Mg2Ag6Ga (P42/mnm)
functional: DFT-r2SCAN
interband contribution to ε2 at 0.5 eV: 90
interband contribution to ε2 at 0.75 eV: 61
interband contribution to ε2 at 1 eV: 49
interband contribution to ε2 at 1.25 eV: 25
interband contribution to ε2 at 1.5 eV: 15
interband contribution to ε2 at 2 eV: 11

Mg₇Ga₅Sn (Imm2)
functional: DFT-r2SCAN
theoretical Eg (with SOC): 0.00 eV

Cs2NaAlBi2 (Ibam)
functional: r2SCAN shifted to the HSE06 gap + spin-orbit coupling
long-wavelength refractive index: 3.05
high-frequency dielectric constant: 9.31
refractive index at 589 nm: 3.30
long-wavelength refractive-index anisotropy: 0.348
589 nm birefringence: 0.438
photon energy at which the direct absorption coefficient reaches 1 μm⁻¹: 0.94 eV

Sc2Fe3Ru (P63/mmc)
functional: DFT-r2SCAN
Vzz at the Ru nucleus: -5.83 ×10²¹ V/m²
EFG asymmetry parameter η at the Ru site: 0.00
absolute value of the nuclear quadrupole coupling constant of ruthenium: 64.8 MHz
highest nuclear quadrupole resonance frequency of ruthenium: 19.4 MHz

C₃₀H₂₄CoN₄O₈ (P1̄)
functional: r2SCAN+rVV10
opposite-spin valence band edge below the VBM: 0.30 eV
opposite-spin CBM relative to the overall CBM: 0.04 eV

BaPbZn2F8 (I-4)
functional: DFT-r2SCAN
Ba 5p electron count per atom (filled states): 5.9
centre of gravity of the occupied Ba 5p states with respect to the top of the valence band: -9.28 eV
Pb 6s electron count per atom (filled states): 1.9
centre of gravity of the occupied Pb 6s states with respect to the top of the valence band: -4.04 eV
Pb 6p electron count per atom (filled states): 0.6
centre of gravity of the occupied Pb 6p states with respect to the top of the valence band: -3.23 eV

Mg₃Au₄Sn (Im3̄m)
functional: DFT-r2SCAN
Au 5d contribution to N(EF) in states per eV per Au atom: 0.060
Sn 5s contribution to N(EF) in states per eV per Sn atom: 0.13
Sn 5p contribution to N(EF) in states per eV per Sn atom: 0.37

i-MAX Sc₂W₄Al₃C₃
functional: DFT-r2SCAN
plasma frequency ωp: 2.17 eV
vF,rms: 2.19 ×10⁵ m/s
ρλ: 24.6 ×10⁻¹⁶ Ω m²
ωp,min: 2.03 eV
maximum Drude plasma frequency: 2.31 eV
best-axis ρλ: 21.6 ×10⁻¹⁶ Ω m²

CaZnAl (Imm2)
functional: DFT-r2SCAN
Ca 3d contribution to N(EF) in states per eV per Ca atom: 0.42
Zn 3d contribution to N(EF) in states per eV per Zn atom: 0.007
Al 3p contribution to N(EF) in states per eV per Al atom: 0.33

ZrTi₂Ni₉ (R3m)
functional: DFT-r2SCAN
avg. Im ε_inter for λ from 800 to 2500 nm: 36

Ba₂LaTaO₆ (R3̄)
functional: GW (G₀W₀@r2SCAN)
theoretical smallest direct band-gap energy Eg,dir: 5.71 eV
spectral weight of the quasiparticle peak at the VBM: 0.76
quasiparticle weight at the conduction band minimum: 0.82
theoretical Eg (with SOC): 5.57 eV
theoretical smallest direct gap including spin–orbit coupling (SOC): 5.71 eV

Sr₂CoPdN (P4/mmm)
functional: DFT-r2SCAN
largest sphere-integrated spin magnetisation: 1.40 μ_B